DFT results

Task: estimate the HSE06-D3(BJ)//r2SCAN+rVV10 result for the etch step (*O)SnF3 + HCl(g) → *OH + SnClF3(g) (HCl breaking the last Sn-O back bond; once the site has reacted with 2 HF; Sn in place of the reacting Si atom; the site also has a dative bond to *OH) on α-cristobalite SiO2(101) slab terminated by 4.9 single Si–OH groups per nm² of surface (1.63 nm² cell) (remark: r2SCAN+rVV10 missed its lab check on barriers; the products lie above the transition state; the saddle covers only part of the step).
Answer: energy barrier from the adsorbed reactants to the transition state 0.85 eV, barrier height relative to the separated reactants 0.42 eV and overall Ea (max. rise from any state to a later one, incl. desorption) 1.00 eV

Q: What does RPBE//r2SCAN+rVV10 give for the etch step (*Si)3SiBr + H2O(g) → (*Si)2SiBr(OH) + *SiH (H2O breaking the Si-Si back bond) on Si(111), with one Br on each top Si atom (1.15 nm² cell) (remark: r2SCAN+rVV10 missed its lab check on barriers; a higher saddle may lie on the way)?
A: The energy barrier from the adsorbed reactants to the transition state is 3.22 eV, the barrier height relative to the separated reactants is 3.26 eV, the reverse activation energy is 1.74 eV and the overall barrier height (largest energy of any state relative to any preceding state) is 3.26 eV.